Formula & Space group & Functional & Result & experiment \\
\hline
V$_4$Ag$_{11}$KO$_{16}$ & Pbca & B3LYP & unit-cell parameter a 10.430 Å; unit-cell edge length b 18.054 Å; lattice constant c 10.849 Å & - \\
zinc-blende AlSb & - & HSE06, corrected for spin-orbit coupling & theoretical lowest direct bandgap 2.04 eV & smallest direct gap = 2.22 eV (300 K) \\